a-InGaZnO₄ obtained at a quenching rate of 3 K ps⁻¹, Ga atom (with a share of the trapped electrons; neighbours O at 1.86 and 1.87 Å; nearest metal Ga at 2.56 Å; 3.53 Å from the defect) at an O vacancy holding one H (charge -1; as H on metal; the missing O was bonded to 1 Ga and 2 Zn; nearest metals Ga at 1.8 Å, Zn at 2.0 Å, Zn at 2.7 Å, Ga at 3.0 Å and Ga at 3.3 Å)
functional: DFT-r2SCAN
remark: not checked against measurements; a learned potential made the glass; metals trap two of the electrons, and in HSE06 such forms are almost never as stable as charge +1; includes a lasting rearrangement of the glass; without the cell's charged background, about 0.2 eV higher per unit of positive charge; with the core hole its sign may differ
initial-state Ga 1s binding-energy shift (relative to its element's mean in the defect-free film): 0.15 eV
initial-state Ga 1s binding-energy shift (relative to the same atom without the defect): -0.03 eV

gas-phase dissociative ionization e⁻ + Ir(allyl)(CO)2 → Ir(CO)2⁺ + allyl + 2 e⁻
functional: PBE0-D3(BJ)//ωB97X-D3(BJ)
remark: not checked against measurements; a ground state's spin is unsure
thermochemical threshold energy at 0 K: 11.91 eV